crystal	space group	system	functional	remark	binding energy of the solute–vacancy pair (positive values mean binding) [eV]
vanadium aluminium carbide	P6$_3$/mmc	vacancy-mediated osmium diffusion, on Al's site, paired with a vacancy of Al	r2SCAN	not checked against measurements	0.03
MoP	P-6m2	K migration by the vacancy mechanism, on Mo's site, paired with a vacancy of Mo	PBEsol on r2SCAN geometries	not checked against measurements; a structure wasn't relaxed in its final electronic state	0.39
ScAl	Pm-3m	Si migration by the vacancy mechanism, starting from Si on Sc's site and a vacancy of Sc, whose lowest pair has Si moved to Al's site	RPBE on r2SCAN geometries	not checked against measurements; may not be converged with the cell's size; the host rearranges differently round the pair and the lone vacancy	0.34
nickel disilicide	Fm$\bar{3}$m	vacancy-mediated silver diffusion, starting from Ag on Ni's site and a vacancy of Ni, whose lowest pair has Ag moved to Si's site	PBEsol on r2SCAN geometries	not checked against measurements; the host rearranges differently round the pair and the lone vacancy	0.85
Al1 Os1	Pm$\bar{3}$m	vacancy-mediated copper diffusion, on Al's site, paired with a vacancy of Al	PBEsol on r2SCAN geometries	not checked against measurements; in the lowest pair an atom of Os has filled the Al vacancy and left its own site empty	0.21
vanadium mononitride	P$\bar{6}$m2	vacancy-mediated zirconium diffusion, on V's site, paired with a vacancy of V	optB86b-vdW on r2SCAN geometries	not checked against measurements; a structure wasn't relaxed in its final electronic state	0.96
Al1 N1 Ti2	P6$_3$/mmc	vacancy-mediated iridium diffusion, on Al's site, paired with a vacancy of Al	r2SCAN	not checked against measurements	0.10
Ti3SiC2	P63/mmc	Bi migration by the vacancy mechanism, on Si's site, paired with a vacancy of Si	r2SCAN	not checked against measurements	0.11
Al3 Ru2	I4/mmm	vacancy-mediated lanthanum diffusion, on Al's site, paired with a vacancy of Al	RPBE on r2SCAN geometries	not checked against measurements	1.43
divanadium nitride	P$\bar{3}$1m	vacancy-mediated silicon diffusion, on V's site, paired with a vacancy of V	r2SCAN	not checked against measurements	0.66
TaSi2	P6222	K migration by the vacancy mechanism, on Si's site, paired with a vacancy of Si	RPBE on r2SCAN geometries	not checked against measurements	1.89
WC	P-6m2	Cd migration by the vacancy mechanism, on C's site, paired with a vacancy of C	r2SCAN	not checked against measurements; the host rearranges differently round the pair and the lone vacancy	0.67
Al1 Mo3	Pm$\bar{3}$n	vacancy-mediated palladium diffusion, on Mo's site, paired with a vacancy of Mo	PBEsol on r2SCAN geometries	not checked against measurements	1.00
Al1 Ir1	Pm$\bar{3}$m	vacancy-mediated nickel diffusion, on Al's site, paired with a vacancy of Al	RPBE on r2SCAN geometries	not checked against measurements; may not be converged with the cell's size	-0.27
moly disilicide	I4/mmm	vacancy-mediated rhenium diffusion, on Mo's site, paired with a vacancy of Mo	PBEsol on r2SCAN geometries	not checked against measurements; may not be converged with the cell's size; a structure wasn't relaxed in its final electronic state	0.15
titanium trialuminide	I4/mmm	vacancy-mediated vanadium diffusion, starting from V on Al's site and a vacancy of Al, whose lowest pair has V moved to Ti's site	optB86b-vdW on r2SCAN geometries	not checked against measurements; a lower, disordered structure isn't counted; the host rearranges differently round the pair and the lone vacancy	0.25